DFT results

We ran DFT (PBEsol) on Ba-alloyed RP Sr3Ti2O7 (2 Sr → Ba per 2 f.u.) (lowest arrangement found, stress-free, space group I4/mmm, the ideal Ruddlesden-Popper cell's axes a ≤ b, single domain at 0 K and fixed strain) (remark: the same calculation in r2SCAN+rVV10 missed its lab check) and found that its secant permittivity along b between ±1 MV/cm is 154, its induced dipole moment per unit volume along b in a 1 MV/cm field is 13.56 μC/cm2 and its charged energy density for a b-axis field of 1 MV/cm is 4.79 J/cm³.

We ran RPBE on r2SCAN+rVV10 geometries on single Sn atom on freestanding pristine monolayer 1T-TiS2 (remark: not checked against measurements) and found that its penetration barrier through the sheet from the landing site is 4.08 eV.

We ran r2SCAN+rVV10 on rev-vdW-DF2 geometries on an ordered monolayer of the phosphonic acid C6H7O3P (R-PO(OH)2 → RPO3H* + ½ H2, R = phenyl) on bare Cu(100) (5.26 molecules per nm², 2 per cell) (remark: not checked against measurements; a proton has passed between the heads, so the equation gives their average form) and found that its average reaction energy per adsorbate (uncoated surface and gas as reference, negative = favourable) is -2.11 eV.

When a symmetric Σ7 (321)[-111] tilt grain boundary in RuAl (CsCl structure) decorated with Si on Al sites (1.0 solutes per nm² of boundary) is calculated with PBEsol + Landauer transport (remark: the same calculation in r2SCAN missed its lab check on pure metals' clean boundaries; may not be converged), the solute contribution to the specific grain boundary resistance is -0.020 fΩ m², the AR is 1.05 fΩ m², the mean electron reflection probability is 59.0 % and the Landauer conductance per unit area is 0.5613 ×10¹⁵ S/m².